DFT results

Compound & Space group & System & Method & Remark & Result & observed \\
\hline
Ca2 Co1 Si1 & P4/nmm & - & r2SCAN & - & energy of formation -0.35 eV per atom & - \\
C1 Nb1 Sn1 Ta1 & P6₃/mmc & - & r2SCAN & - & calculated band gap 0.00 eV & - \\
Ag1 P3 Si2 & Cc & - & r2SCAN & - & shear modulus 48 GPa; Young's modulus 123 GPa & - \\
Bi1 Sb1 Sm2 & P6̄m2 & spin polarisation off & r2SCAN & - & energy of formation -1.27 eV per atom & - \\
chalcopyrite BeGeN₂ & - & - & r2SCAN & - & density 4.95 g/cm³; energy above competing phases -158 meV/atom; cohesive energy 5.07 eV/atom & - \\
Be3 Co1 Cu1 O5 & P6₃mc & - & r2SCAN+U & - & net moment 0.00 μB per atom & - \\
C2 Nb1 Np1 & R3̄m & - & r2SCAN & - & volume 13.1 Å³ per atom & - \\
N3 Ta1 Ti2 & P3̄m1 & - & r2SCAN & - & net moment 0.00 μB per atom & - \\
Ir1 Pa1 Sn1 (100) surface & F4̄3m & - & r2SCAN & may be polar & surface energy 1.50 J/m² & - \\
Mo1 N8 Ta7 & P6̄ & - & r2SCAN & - & shear modulus 176 GPa; Young's modulus 446 GPa & - \\
calcite-type ScBO3 & R-3c & - & r2SCAN & - & density 3.44 g/cm³; energy above competing phases -18 meV/atom; cohesive energy 7.02 eV/atom & density = 3.47 g/cm³ (calcite, X-ray) \\
Br4 K2 Mg1 & I4/mmm & - & r2SCAN+rVV10 & - & shear modulus 10 GPa; Young's modulus 25 GPa & - \\